{"compound": "wurtzite AlN co-doped with Zn (8.33% of cation sites) and Si (8.33% of cation sites)", "system": "(0001) monodomain film, in-plane biaxial strain 0%, a single quasi-random Al40Zn4Si4N48 configuration", "method": "r2SCAN+rVV10", "remark": "this method missed its lab check", "piezoelectric charge constant d33,f of a clamped film, perpendicular to the film plane [pm/V]": 3.67}
{"compound": "N2H4* + I* -> NH2NH* + HI* on Mo (111)", "method": "r2SCAN+rVV10//rev-vdW-DF2", "remark": "not checked against measurements", "ΔE of reaction with adsorbates at infinite separation [eV]": 1.39}